Calculated properties

Calculations on GeSi3 in Fmm2 (uniaxially strained by -0.5% along [001]) with GGA-PBEsol yield a maximum first-shell Ge–neighbour separation r_max of 2.432 angstrom and an average transverse strain of 0.160 %.
Calculations on Ge2IrNi3Si2 in Pm ((001) biaxial strain, ε = +3%) with GGA-PBEsol yield a maximum first-shell Ge–neighbour separation r_max of 2.873 angstrom and an out-of-plane strain ε⊥ for the (001) orientation of -3.181 %.
With GGA-PBEsol, we obtain for GeO8Si3 in Pmmm (P = 15 GPa) a maximum first-shell Ge–neighbour separation r_max of 1.847 angstrom and a volume change of -4.750 %.
With r2SCAN meta-GGA, we obtain for orthorhombic copper germanium selenide ((001) biaxial strain, ε = -1%) a maximum first-shell Ge–neighbour separation r_max of 2.499 angstrom and an out-of-plane strain ε⊥ for the (001) orientation of 1.238 %.
Calculations on Ca6SiGeO2 in Imm2 (+1.6% uniaxial strain along [100]) with GGA-PBE yield a maximum first-shell Ge–neighbour separation r_max of 3.624 angstrom and an average transverse strain of -0.268 %.
With GGA-PBEsol, we obtain for GeN4Si2 in Imma ((001) biaxial strain, ε = -0.8%) a maximum first-shell Ge–neighbour separation r_max of 1.984 angstrom and an out-of-plane strain ε⊥ for the (001) orientation of 0.594 %.
Calculations on Ge2NiPt in Pmn2_1 ((001) biaxial strain, ε = +0.5%) with r2SCAN meta-GGA yield a maximum first-shell Ge–neighbour separation r_max of 2.590 angstrom and an out-of-plane strain ε⊥ for the (001) orientation of -0.590 %.
Calculations on GeNi3PtSi3 in Pm ((010) biaxial strain, ε = +3%) with GGA-PBEsol yield a maximum first-shell Ge–neighbour separation r_max of 2.516 angstrom and an out-of-plane strain ε⊥ for the (010) orientation of -4.293 %.
With r2SCAN meta-GGA, we obtain for Ge5Si11 in Pm ((010) biaxial strain, ε = -1%) a maximum first-shell Ge–neighbour separation r_max of 2.431 angstrom and an out-of-plane strain ε⊥ for the (010) orientation of 0.446 %.
With GGA-PBE, we obtain for CoPt3GeSi3 in Pm (-1% biaxial strain in the (010) plane) a maximum first-shell Ge–neighbour separation r_max of 2.772 angstrom and an out-of-plane strain ε⊥ for the (010) orientation of 1.185 %.
With GGA-PBE, we obtain for Ge2SiSn in C2/m ((001) biaxial strain, ε = -2%) a maximum first-shell Ge–neighbour separation r_max of 2.675 angstrom and an out-of-plane strain ε⊥ for the (001) orientation of 1.382 %.
With GGA-PBEsol, we obtain for GeSiTiZr in Pm (P = 4 GPa) a maximum first-shell Ge–neighbour separation r_max of 3.265 angstrom and a volume change of -3.073 %.
Calculations on CoGeLi2O4 in P2/m (uniaxially strained by +2% along [010]) with GGA-PBEsol yield a maximum first-shell Ge–neighbour separation r_max of 1.975 angstrom and an average transverse strain of -0.467 %.
Calculations on Ge2InSbTe5 in Cm ((100) biaxial strain, ε = +1.5%) with GGA-PBE yield a maximum first-shell Ge–neighbour separation r_max of 3.456 angstrom and an out-of-plane strain ε⊥ for the (100) orientation of -0.440 %.
Calculations on GeNiPtSi in Pm (P = 5 GPa) with GGA-PBE yield a maximum first-shell Ge–neighbour separation r_max of 2.721 angstrom and a volume change of -3.022 %.
With PBE+D3(BJ), we obtain for germanium difluoride in Pnma ((010) biaxial strain, ε = +3%) a maximum first-shell Ge–neighbour separation r_max of 1.996 angstrom and an out-of-plane strain ε⊥ for the (010) orientation of -0.944 %.
Calculations on Ge4Ni2PdPt in Pm ((001) biaxial strain, ε = -2.4%) with GGA-PBEsol yield a maximum first-shell Ge–neighbour separation r_max of 2.825 angstrom and an out-of-plane strain ε⊥ for the (001) orientation of 2.730 %.
With r2SCAN meta-GGA, we obtain for Pd2Ni2GeSi3 in Pm (+0.75% biaxial strain in the (010) plane) a maximum first-shell Ge–neighbour separation r_max of 2.747 angstrom and an out-of-plane strain ε⊥ for the (010) orientation of -1.006 %.
Calculations on C2Ge2Si3Sn in Pmm2 with GGA-PBEsol yield a maximum first-shell Ge–neighbour separation r_max of 2.437 angstrom.
With GGA-PBE, we obtain for CoGeNiSi in P2_1 ((001) biaxial strain, ε = -1%) a maximum first-shell Ge–neighbour separation r_max of 2.861 angstrom and an out-of-plane strain ε⊥ for the (001) orientation of 1.170 %.
With GGA-PBEsol, we obtain for GeMoSi in Pnma ((001) biaxial strain, ε = -1.2%) a maximum first-shell Ge–neighbour separation r_max of 2.945 angstrom and an out-of-plane strain ε⊥ for the (001) orientation of 0.596 %.
Calculations on B2CGePb in Ima2 (P = 3 GPa) with GGA-PBEsol yield a maximum first-shell Ge–neighbour separation r_max of 2.195 angstrom and a volume change of -4.232 %.
With GGA-PBEsol, we obtain for Ge3Pt8Si5 in Pm ((001) biaxial strain, ε = -0.5%) a maximum first-shell Ge–neighbour separation r_max of 2.921 angstrom and an out-of-plane strain ε⊥ for the (001) orientation of 0.524 %.
Calculations on GeSi in Cm (P = 0.5 GPa) with GGA-PBEsol yield a maximum first-shell Ge–neighbour separation r_max of 2.454 angstrom and a volume change of -0.595 %.
With GGA-PBE, we obtain for GeIn2O7Si in Cm ((001) biaxial strain, ε = +2.4%) a maximum first-shell Ge–neighbour separation r_max of 1.774 angstrom and an out-of-plane strain ε⊥ for the (001) orientation of -2.507 %.
With rVV10, we obtain for Ge2SeTe in Pmc2_1 ((001) biaxial strain, ε = +1.2%) a maximum first-shell Ge–neighbour separation r_max of 2.837 angstrom and an out-of-plane strain ε⊥ for the (001) orientation of -0.869 %.
Calculations on GeNi3PdSi3 in Pm ((100) biaxial strain, ε = -0.75%) with GGA-PBEsol yield a maximum first-shell Ge–neighbour separation r_max of 2.798 angstrom and an out-of-plane strain ε⊥ for the (100) orientation of 0.683 %.
With GGA-PBE, we obtain for Ge7Si in Amm2 (uniaxially strained by +1% along [010]) a maximum first-shell Ge–neighbour separation r_max of 2.511 angstrom.
Calculations on C5Ge2Si5 in Cm (P = 3 GPa) with GGA-PBE yield a maximum first-shell Ge–neighbour separation r_max of 2.299 angstrom and a volume change of -2.212 %.
Calculations on Al2Ge3N8Zn3 in Pm (uniaxially strained by -2.4% along [100]) with GGA-PBEsol yield a maximum first-shell Ge–neighbour separation r_max of 1.963 angstrom and an average transverse strain of 0.868 %.
With GGA-PBE, we obtain for GeO6Si2 in C2 (uniaxially strained by +1.5% along [001]) a maximum first-shell Ge–neighbour separation r_max of 1.756 angstrom and an average transverse strain of -0.295 %.
With rev-vdW-DF2, we obtain for Ge2SeS in Pmc21 (+2.4% biaxial strain in the (001) plane) a maximum first-shell Ge–neighbour separation r_max of 2.607 angstrom and an out-of-plane strain ε⊥ for the (001) orientation of -1.092 %.